First-principles data

LaAg8Te6 (R-3), (11-20) surface, 7.6 Å film; PBEsol; electron work function 5.1 eV
Al6Cu2Ru (P-3m1), Ag dopant on a Cu site (Ag_{Cu}), sublattice concentration 1/8; r2SCAN; a 4.047 Å; lattice parameter c 10.34 Å; mean distance between the dopant and its 8 nearest neighbours 2.635 Å; volumetric strain based on volume per atom 1.362 %
Mg2LaAg (F-43m), neutral Mg vacancy (next to 4 Ag and 4 Mg), 64-atom cell; r2SCAN; mean outward relaxation of the nearest neighbours around the defect -0.571 Å; maximum atomic displacement in the host lattice 1.115 Å
HNSr (Cmcm); mBEEF; directionally averaged hole effective mass (harmonic mean) 0.677 m_e